Si(111) whose top-layer Si atoms each carry one H, etch step (*Si)GeHF2 → *SiF + GeHF(g) (GeHF leaving), in-plane supercell area: 1.15 nm2 | r2SCAN+rVV10 | ΔZPE of the barrier: -0.05 eV | zero-point energy correction to the reaction energy, products separated: -0.08 eV